We ran PET-OMat-S (machine-learned potential) on Ca4As2HBr [R-3m, No. 166] (R-3m ordering, 20% unlike pairs) (remark: doubtful: the cell's symmetry or starting geometry may have kept it from a lower structure) and found that its ΔE_f is -1.0 eV/atom.
We ran DFT-LDA on RbLiAgF6 [P-31c] (remark: doubtful: it includes the strain energy of another functional's geometry) and found that its ΔE_f is -2.0 eV/atom.
When ScAgLiAl [F-43m] is calculated with MACE-MPA-0 (machine-learned potential), the ΔE_f is -0.3 eV/atom.
We ran DFT (PBEsol) on Pb5CdS3Te3 [P3m1, No. 156] and found that its ΔE_f is -0.4 eV/atom.
We ran r2SCAN+D3(BJ) on HfPtTe4 [P2/m, No. 10] and found that its ΔE_f is -0.6 eV/atom.
We ran SevenNet-0 (machine-learned potential) on Zn5In2S8 [I-4m2, No. 119] and found that its ΔE_f is -0.7 eV/atom.
We ran OFR2 on HfZr2Ag [P4/mmm, No. 123] and found that its ΔE_f is -0.1 eV/atom.
When MnRh2Al4 [P4/mmm, No. 123] is calculated with DFT (r2SCAN), the ΔE_f is -0.8 eV/atom.
We ran DFT (r2SCAN) on an ultrathin sheet of SnGeAs4Se8 (remark: doubtful: it includes the strain energy of another functional's geometry) and found that its ΔE_f is -0.1 eV/atom.
We ran DFT (r2SCAN) on PbCd2SeTe2 [Cm, No. 8] and found that its ΔE_f is -0.5 eV/atom.
When Ag6AsPS8 [Pm] is calculated with DFT-LDA (remark: doubtful: it includes the strain energy of another functional's geometry), the ΔE_f is -0.2 eV/atom.
When Li2PbCrO4 [I-42m, No. 121] is calculated with hybrid DFT (HSE06), the ΔE_f is -1.8 eV/atom.
When Fe2InGa3Se8 [C2] (spins ferromagnetic) is calculated with MS-PBEl (remark: doubtful: it includes the strain energy of another functional's geometry), the ΔE_f is -0.4 eV/atom.
When ordered ZnSe0.125Te0.875 [Pmm2, No. 25] is calculated with DFT-LDA (remark: doubtful: it includes the strain energy of another functional's geometry), the ΔE_f is -0.4 eV/atom.
When Ba4BiI5 [Immm, No. 71] is calculated with WC (remark: doubtful: it includes the strain energy of another functional's geometry), the ΔE_f is -1.9 eV/atom.
When CaMgYTaO6 [F-43m, No. 216] is calculated with DFT (PBEsol), the ΔE_f is -3.0 eV/atom.
We ran PET-OMAD-S (machine-learned potential) on InGaSTe [P3m1, No. 156] (remark: doubtful: it includes the strain energy of another functional's geometry) and found that its ΔE_f is -0.4 eV/atom.
When V2Fe [P-3m1] is calculated with DFT-LDA (remark: doubtful: it includes the strain energy of another functional's geometry), the ΔE_f is -0.2 eV/atom.
When Sc6SnGeN [F-43m, No. 216] is calculated with MS-B86bl, the ΔE_f is -0.8 eV/atom.
When Lu5BiSe4 [Immm, No. 71] is calculated with r2SCAN+SOC (remark: doubtful: it includes the strain energy of another functional's geometry), the ΔE_f is -1.6 eV/atom.
We ran r2SCAN+D4 on Al2Si4S11 [P-1, No. 2] (remark: doubtful: it includes the strain energy of another functional's geometry) and found that its ΔE_f is -0.8 eV/atom.
We ran DFT-LDA on Mn4GaC2As [P-6m2, No. 187] and found that its ΔE_f is -0.1 eV/atom.
When Zr2TeSe [P-1] is calculated with DFT (PBEsol), the ΔE_f is -1.1 eV/atom.
When Co3AlS4 [I-42m] is calculated with DFT (r2SCAN), the ΔE_f is -0.7 eV/atom.